1. aqueous [Zn(C3H4N2)2(OH)(H2O)2]⁺, trigonal bipyramidal, singlet, ligand bound by 2 ring N, protonated at ring N ×2; ligand, in any protonation state: pyrazole: ωB97M-V/SMD//B3LYP-D4 with no outer waters q_IAO(Zn) 1.53 e, mean intrinsic atomic orbital charge per pyrazole ligand 0.09 e, net IAO charge on coordinated hydroxide -0.83 e, average IAO charge per water ligand 0.06 e, IAO charge on the most positive H 0.430 e